{"compound": "InNbTi2", "space_group": "P4/mmm", "method": "r2SCAN", "R at λ = 450 nm [%]": 50, "R at λ = 550 nm [%]": 54, "R at λ = 633 nm [%]": 54, "R at λ = 650 nm [%]": 54}
{"compound": "In2CuRh4Ni", "space_group": "P4/mmm", "method": "r2SCAN", "R at λ = 450 nm [%]": 58, "R at λ = 550 nm [%]": 58, "R at λ = 633 nm [%]": 60, "R at λ = 650 nm [%]": 60}
{"compound": "rhenium hexachloride", "space_group": "R-3", "method": "r2SCAN+rVV10", "R at λ = 450 nm [%]": 34, "R at λ = 550 nm [%]": 39, "R at λ = 633 nm [%]": 34, "R at λ = 650 nm [%]": 33}
{"compound": "Pt5Rh6V", "space_group": "Cmmm", "method": "r2SCAN", "R at λ = 450 nm [%]": 75, "R at λ = 550 nm [%]": 78, "R at λ = 633 nm [%]": 79, "R at λ = 650 nm [%]": 79}
{"compound": "SnAgScCa", "space_group": "F-43m", "method": "r2SCAN", "R at λ = 450 nm [%]": 45, "R at λ = 550 nm [%]": 41, "R at λ = 633 nm [%]": 45, "R at λ = 650 nm [%]": 46}
{"compound": "RuMgAs", "space_group": "P-62m", "method": "r2SCAN", "R at λ = 450 nm [%]": 45, "R at λ = 550 nm [%]": 48, "R at λ = 633 nm [%]": 50, "R at λ = 650 nm [%]": 49}
{"compound": "hcp gadolinium", "method": "r2SCAN", "R at λ = 450 nm [%]": 51, "R at λ = 550 nm [%]": 52, "R at λ = 633 nm [%]": 57, "R at λ = 650 nm [%]": 58}
{"compound": "AlNi3Y2Si4", "space_group": "P-4m2", "method": "r2SCAN", "R at λ = 450 nm [%]": 46, "R at λ = 550 nm [%]": 49, "R at λ = 633 nm [%]": 46, "R at λ = 650 nm [%]": 45}
{"compound": "Mo6Nb2Ti", "space_group": "P-1", "method": "r2SCAN", "R at λ = 450 nm [%]": 60, "R at λ = 550 nm [%]": 60, "R at λ = 633 nm [%]": 62, "R at λ = 650 nm [%]": 63}
{"compound": "La3Ag", "space_group": "Imm2", "method": "r2SCAN", "R at λ = 450 nm [%]": 62, "R at λ = 550 nm [%]": 70, "R at λ = 633 nm [%]": 70, "R at λ = 650 nm [%]": 72}
{"compound": "Sn2AgZr", "space_group": "P4/nmm", "method": "r2SCAN", "R at λ = 450 nm [%]": 52, "R at λ = 550 nm [%]": 56, "R at λ = 633 nm [%]": 59, "R at λ = 650 nm [%]": 59}
{"compound": "ZnCu7Si2", "space_group": "I4/mmm", "method": "r2SCAN", "R at λ = 450 nm [%]": 52, "R at λ = 550 nm [%]": 81, "R at λ = 633 nm [%]": 85, "R at λ = 650 nm [%]": 85}
{"compound": "Pt5Y", "space_group": "Cmmm", "method": "r2SCAN", "R at λ = 450 nm [%]": 58, "R at λ = 550 nm [%]": 56, "R at λ = 633 nm [%]": 59, "R at λ = 650 nm [%]": 59}
{"compound": "MgIr2Si2", "space_group": "I4/mmm", "method": "r2SCAN", "R at λ = 450 nm [%]": 57, "R at λ = 550 nm [%]": 57, "R at λ = 633 nm [%]": 56, "R at λ = 650 nm [%]": 56}
{"compound": "CaEuPd4Tl2", "space_group": "P-6m2", "method": "r2SCAN", "R at λ = 450 nm [%]": 47, "R at λ = 550 nm [%]": 53, "R at λ = 633 nm [%]": 58, "R at λ = 650 nm [%]": 61}
{"compound": "BiSn2In3", "space_group": "P2_1/m", "method": "r2SCAN", "R at λ = 450 nm [%]": 84, "R at λ = 550 nm [%]": 81, "R at λ = 633 nm [%]": 80, "R at λ = 650 nm [%]": 80}
{"compound": "CuPt3Sr2Ge4", "space_group": "P-4m2", "method": "r2SCAN", "R at λ = 450 nm [%]": 47, "R at λ = 550 nm [%]": 58, "R at λ = 633 nm [%]": 65, "R at λ = 650 nm [%]": 65}
{"compound": "Zn3Sc2Y", "space_group": "P4/mmm", "method": "r2SCAN", "R at λ = 450 nm [%]": 46, "R at λ = 550 nm [%]": 49, "R at λ = 633 nm [%]": 49, "R at λ = 650 nm [%]": 49}
{"compound": "TiNi4Pt3", "space_group": "I4/mmm", "method": "r2SCAN", "R at λ = 450 nm [%]": 67, "R at λ = 550 nm [%]": 65, "R at λ = 633 nm [%]": 67, "R at λ = 650 nm [%]": 67}
{"compound": "Hf2Mg3Sc2", "space_group": "Cmmm", "method": "r2SCAN", "R at λ = 450 nm [%]": 59, "R at λ = 550 nm [%]": 63, "R at λ = 633 nm [%]": 65, "R at λ = 650 nm [%]": 66}
{"compound": "Ti5Rh4Cu", "space_group": "P4/mmm", "method": "r2SCAN", "R at λ = 450 nm [%]": 44, "R at λ = 550 nm [%]": 36, "R at λ = 633 nm [%]": 44, "R at λ = 650 nm [%]": 45}
{"compound": "TaMgSrBaO6", "space_group": "F-43m", "method": "r2SCAN", "R at λ = 450 nm [%]": 9, "R at λ = 550 nm [%]": 6, "R at λ = 633 nm [%]": 4, "R at λ = 650 nm [%]": 4}
{"compound": "Ir2VTaCa", "space_group": "I-4m2", "method": "r2SCAN", "R at λ = 450 nm [%]": 42, "R at λ = 550 nm [%]": 45, "R at λ = 633 nm [%]": 45, "R at λ = 650 nm [%]": 45}
{"compound": "InZn2Au5Ag2", "space_group": "P4/mbm", "method": "r2SCAN", "R at λ = 450 nm [%]": 74, "R at λ = 550 nm [%]": 81, "R at λ = 633 nm [%]": 80, "R at λ = 650 nm [%]": 81}
{"compound": "ZrY2LaO", "space_group": "P4/mmm", "method": "r2SCAN", "R at λ = 450 nm [%]": 56, "R at λ = 550 nm [%]": 62, "R at λ = 633 nm [%]": 61, "R at λ = 650 nm [%]": 62}
{"compound": "Zn4PtHf5", "space_group": "P4/mmm", "method": "r2SCAN", "R at λ = 450 nm [%]": 54, "R at λ = 550 nm [%]": 57, "R at λ = 633 nm [%]": 57, "R at λ = 650 nm [%]": 57}
{"compound": "NiWP2", "space_group": "P6_3/mmc", "method": "r2SCAN", "R at λ = 450 nm [%]": 50, "R at λ = 550 nm [%]": 46, "R at λ = 633 nm [%]": 46, "R at λ = 650 nm [%]": 46}
{"compound": "Co6Mn2C", "space_group": "Fm-3m", "method": "r2SCAN", "R at λ = 450 nm [%]": 60, "R at λ = 550 nm [%]": 52, "R at λ = 633 nm [%]": 50, "R at λ = 650 nm [%]": 50}
{"compound": "LaCuAl2", "space_group": "Cmcm", "method": "r2SCAN", "R at λ = 450 nm [%]": 52, "R at λ = 550 nm [%]": 50, "R at λ = 633 nm [%]": 51, "R at λ = 650 nm [%]": 51}
{"compound": "Sc2In2S", "space_group": "R-3m", "method": "r2SCAN", "R at λ = 450 nm [%]": 44, "R at λ = 550 nm [%]": 54, "R at λ = 633 nm [%]": 58, "R at λ = 650 nm [%]": 59}
{"compound": "Sn3NiY2", "space_group": "Cm", "method": "r2SCAN", "R at λ = 450 nm [%]": 52, "R at λ = 550 nm [%]": 54, "R at λ = 633 nm [%]": 55, "R at λ = 650 nm [%]": 54}
{"compound": "Pt4SrBa", "space_group": "F-43m", "method": "r2SCAN", "R at λ = 450 nm [%]": 44, "R at λ = 550 nm [%]": 65, "R at λ = 633 nm [%]": 63, "R at λ = 650 nm [%]": 62}